## Pd2AgCu3 in P4/mmm, (101) slab, 8.5 Å thick
DFT-r2SCAN results
surface energy: 1.69 J/m²

## BaTlSb in P63mc, (10-10) slab, 16.7 Å thick
PET-OMat-S (machine-learned potential) results
surface energy: 0.54 J/m²

## LaZn2GaGe in Imm2, (010) slab, 6.4 Å thick
SevenNet-l3i5 (machine-learned potential) results
surface energy: 0.64 J/m²

## Hf6GaBi2 in P-62m, (10-10) slab, 13.1 Å thick
DFT (LDA) results
remark: doubtful: it includes the strain energy of another functional's geometry
surface energy: 1.58 J/m²

## Nb4V2Mo3 in P-3m1, (10-10) slab, 7.8 Å thick
DFT-PBEsol results
surface energy: 2.96 J/m²

## ordered Cd0.75Hg0.25S0.75Se0.25 in Cm, (010) slab, 6.3 Å thick
HSEsol results
remark: doubtful: it includes the strain energy of another functional's geometry
surface energy: 0.37 J/m²

## ScAl2Si2 in P-3m1, (10-11) slab, 9.3 Å thick
r2SCAN+rVV10 results
remark: doubtful: it includes the strain energy of another functional's geometry
surface energy: 1.05 J/m²

## Hf3Zr2CN4 in I4/mmm, (110) surface, 4.5 Å film
HSE12s results
remark: doubtful: it includes the strain energy of another functional's geometry
surface energy: 1.74 J/m²

## Ti2Pd3 in Cmcm, (100) slab, 14.1 Å thick
vdW-DF2 results
remark: doubtful: it includes the strain energy of another functional's geometry
surface energy: 1.12 J/m²

## AgCd in Pm-3m, (110) surface, 14.1 Å film
DFT (LDA) results
surface energy: 0.98 J/m²

## Ba4MgIn in P4/mmm, (110) slab, 6.0 Å thick
r2SCAN+SOC results
remark: doubtful: it includes the strain energy of another functional's geometry
surface energy: 0.38 J/m²

## Hf4VN4 in I4/m, (100) slab, 13.8 Å thick
BEEF-vdW results
remark: doubtful: it includes the strain energy of another functional's geometry
surface energy: 2.02 J/m²

## Ti2Ni2Al in P4/mbm, (100) slab, 10.1 Å thick
DFT-HSE06 results
remark: doubtful: it includes the strain energy of another functional's geometry
surface energy: 2.50 J/m²

## CaPdAs2 in Cmcm, (001) surface, 4.6 Å film
MS-B86bl results
remark: doubtful: it includes the strain energy of another functional's geometry
surface energy: 0.51 J/m²

## ordered Mg0.25Cd0.25Zn0.5O in I-4m2, (100) slab, 8.8 Å thick
DFT-HSE06 results
surface energy: 0.57 J/m²

## YV2Al4 in I4/mmm, (101) slab, 8.2 Å thick
DFT-PBEsol results
surface energy: 1.86 J/m²

## YWN3 in Ama2, (100) slab, 5.6 Å thick
MACE-MPA-0 (machine-learned potential) results
surface energy: 1.35 J/m²

## Ca2YGa6 in P6/mmm, (10-10) slab, 19.0 Å thick
DFT-r2SCAN results
remark: doubtful: it includes the strain energy of another functional's geometry
surface energy: 1.02 J/m²

## Ti3MoAl2 in P-3m1, (10-10) slab, 3.9 Å thick
DFT-HSE06 results
remark: doubtful: it includes the strain energy of another functional's geometry
surface energy: 2.48 J/m²

## Ba4LaO5 in I4, (100) slab, 17.1 Å thick
WC results
remark: doubtful: it includes the strain energy of another functional's geometry
surface energy: 0.96 J/m²

## RhIn2 in I4/mcm, (101) slab, 10.7 Å thick
DFT-PBEsol results
surface energy: 1.04 J/m²

## Mn5Ga6 in Immm, (001) slab, 11.8 Å thick
r2SCAN+rVV10 results
remark: doubtful: it includes the strain energy of another functional's geometry
surface energy: 1.35 J/m²

## MoSi2-type Au2Al, (100) slab, 6.7 Å thick
HISS results
remark: doubtful: it includes the strain energy of another functional's geometry
surface energy: 1.33 J/m²

## Ti3MoC4 in C2/m, (010) slab, 4.6 Å thick
DFT-PBEsol results
surface energy: 3.74 J/m²